Simulation summary

- gas-phase ion-pair formation e⁻ + HfH(vinyl)3 → HfH(vinyl)2⁺ + C2H3⁻ + e⁻: ωB97M-V//ωB97X-D3(BJ) (remark: not checked against measurements) thermochemical threshold energy at 0 K 9.21 eV
- gas-phase dissociative ionization e⁻ + HNEt2 → NHEt⁺ (rearranged) + C2H5 + 2 e⁻, parent molecule: diethylamine: CCSD(T)//ωB97X-D3(BJ) thermochemical threshold energy at 0 K 8.82 eV
- the gas-phase dissociative electron attachment e⁻ + TaCl5(SMe2) → TaCl4(SMe2) + Cl⁻: r2SCAN-D4//ωB97X-D3(BJ) (remark: not checked against measurements) thermochemical threshold energy at 0 K 0.20 eV
- the gas-phase ion-pair formation e⁻ + TaClBr2 → TaClBr⁺ + Br⁻ + e⁻: r2SCAN-D4//ωB97X-D3(BJ) (remark: not checked against measurements; a ground state's spin is unsure) thermochemical threshold energy at 0 K 8.45 eV
- gas-phase dissociative electron attachment e⁻ + Hf(SiMe3)(OMe)3 → Hf(SiMe3)(OMe)2⁻ + OCH3: ωB97M-V//ωB97X-D3(BJ) (remark: not checked against measurements) thermochemical threshold energy at 0 K 5.06 eV
- gas-phase dissociative ionization e⁻ + 4-CF3C6H4NH2 → C7H4F3⁺ (SMILES FC(F)(F)c1cc[c]cc1) + NH2 + 2 e⁻, parent molecule: 4-(trifluoromethyl)aniline: PBE0-D3(BJ)//ωB97X-D3(BJ) thermochemical threshold energy at 0 K 13.21 eV
- gas-phase ion-pair formation e⁻ + AsH2(OMe) → AsH2⁻ + OCH3⁺ (rearranged) + e⁻: r2SCAN-D4//ωB97X-D3(BJ) (remark: not checked against measurements) thermochemical threshold energy at 0 K 8.87 eV
- gas-phase dissociative ionization e⁻ + Sb(vinyl) → Sb + C2H3⁺ + 2 e⁻: B2GP-PLYP-D3(BJ)//ωB97X-D3(BJ) (remark: not checked against measurements) thermochemical threshold energy at 0 K 11.05 eV